Computed values

formula	symmetry	method	formation energy from the elements [eV atom⁻¹]
SrZnO2	Pnma, no. 62	r2SCANh	-2.33